{"formula": "Bi3O3ClF2", "sg": "Pmn21", "xc": "GGA-PBE", "volume per atom [Å³ per atom]": 17.5}
{"formula": "CdSrSe2", "sg": "Pnma", "case": "non-spin-polarized", "xc": "r2SCAN+rVV10", "volume per atom [Å³ per atom]": 27.2}
{"formula": "AuAg2Ba3Sb3", "sg": "Cmcm", "xc": "GGA-PBE", "volume per atom [Å³ per atom]": 32.1}
{"formula": "Bi2NiMnO6", "sg": "P21/c", "xc": "r²SCAN", "volume per atom [Å³ per atom]": 11.5}